Calculated properties

NdRhIn5 [P4/mmm] was studied in r2SCAN, where its mean Bader charge (Nd) equals 1.25 e, its mean Bader charge (Rh) equals -0.99 e and its mean Bader charge (In) equals -0.05 e.